Q: What does r2SCAN+rVV10 give for the rubidium thallium sulfide RbTlS$_2$ in I4/mcm?
A: The ab-plane hole mass is 1.5 m0 and the hole eff. mass (c direction) is 1.4 m0.

Task: estimate the DFT-r2SCAN result for Pd$_6$GeSi$_2$ in P$\bar{6}$2m.
Answer: R(450 nm) 56 %, R(550 nm) 55 %, R(633 nm) 52 % and R(650 nm) 52 %

Q: What does r2SCAN+rVV10 give for the rubidium yttrium plutonium telluride Rb$_3$YPu$_2$Te$_6$ in C2/m?
A: The hole eff. mass (b direction) is 0.50 m0, the hole effective mass at 4° from the a axis is 0.63 m0 and the m$_h$ at 4° to the (001) plane normal is 4.5 m0.

Q: What does DFT-r2SCAN give for the Mg-Pd-Au compound MgPd$_5$Au$_6$ in Immm?
A: The R(450 nm) is 51 %, the R(550 nm) is 56 %, the R(633 nm) is 60 % and the R(650 nm) is 61 %.

Q: What does DFT-r2SCAN give for CuAl in Cm?
A: The 44 component of the elastic stiffness tensor in Voigt notation is 59.3 GPa, the 55 component of the elastic stiffness tensor in Voigt notation is 61.7 GPa, the 66 component of the elastic stiffness tensor in Voigt notation is 41.3 GPa, the 15 component of the elastic stiffness tensor in Voigt notation is 2.2 GPa, the 25 component of the elastic stiffness tensor in Voigt notation is -13.2 GPa and the 35 component of the elastic stiffness tensor in Voigt notation is -3.9 GPa.

Q: What does DFT-r2SCAN give for KIrCl2F4 in P42/mcm?
A: The effective mass of conduction electrons within the a–b plane is 7.3 m0.

Task: estimate the DFT-r2SCAN result for MgZnSn in P63mc.
Answer: plasma frequency 4.18 eV, square root of the mean-square Fermi velocity 7.56 ×10⁵ m/s, electrical resistivity times electron MFP 22.4 ×10⁻¹⁶ Ω m², plasma frequency along the direction where it is lowest 3.88 eV, ω$_p$,max 4.33 eV and ρλ product along the best axis 20.7 ×10⁻¹⁶ Ω m²

Task: estimate the r2SCAN+rVV10 result for C$_{17}$H$_{14}$BrMnN$_2$O$_4$S in P$\bar{1}$.
Answer: magnetic moment 0.00 μB/atom

Q: What does DFT-r2SCAN give for the yttrium ruthenium oxide YRuO$_4$ in P2$_1$/c?
A: The ΔE to next VB (same spin) is 0.00 eV.

Task: estimate the DFT-r2SCAN result for CuO in P42/mmc.
Answer: maximum local spin magnetic moment μ$_{spin}$ within a sphere 0.58 μB and E(best non-AM order) − E(best AM order) -16 meV per magnetic atom
When CuO (C2/c) is measured, the ordered moment is 0.65 μB (for Cu).

Q: What does r2SCAN+rVV10 give for CsNdCdTe3 in Cmcm?
A: The bulk modulus B$_0$ is 21 GPa.

Q: What does DFT-r2SCAN give for the Ti-Tc-Cu compound Ti$_5$Tc$_4$Cu in P4/mmm?
A: The free-carrier plasma energy without interband screening is 4.85 eV, the minimum principal-axis bare plasma energy ħω_p,min is 4.41 eV, the lowest-energy plasmon is 11.42 eV, the fraction of incident sunlight absorbed by an opaque specimen is 41 %, the visible light transmittance of a 10 nm film is 15 % and the width of the photon-energy range with hyperbolic dispersion is 0.00 eV.

Task: estimate the DFT-HSE06 result for CsBiSiS4 in P21/c.
Answer: calculated band gap 3.15 eV

Task: estimate the r2SCAN+U result for MgMnC$_2$O$_6$ in R$\bar{3}$.
Answer: effective mass of conduction electrons within the a–b plane 1.4 m0 and m$_e$* along c 4.1 m0

Task: estimate the DFT-r2SCAN result for the zirconium vanadium selenide ZrV$_2$Se$_4$ in Cm.
Answer: 44 component of the elastic stiffness tensor in Voigt notation 49.5 GPa, 55 component of the elastic stiffness tensor in Voigt notation 44.1 GPa, 66 component of the elastic stiffness tensor in Voigt notation 39.7 GPa, 15 component of the elastic stiffness tensor in Voigt notation -10.2 GPa, 25 component of the elastic stiffness tensor in Voigt notation 7.6 GPa and 35 component of the elastic stiffness tensor in Voigt notation 10.5 GPa

Q: What does r2SCAN shifted to the HSE06 gap give for SrZrP$_2$O$_8$ in P$\bar{1}$?
A: The energy at which direct absorption first reaches 1 per micrometre is 6.21 eV, the calculated absorption onset relative to the band gap is 0.11 eV, the energy at which direct absorption first reaches 10 per micrometre is 6.46 eV, the α$_{dir}$(589 nm) is 0.00 per μm and the ideal solar cell efficiency η (thickness L = 0.5 μm, direct absorption) is 0.0 %.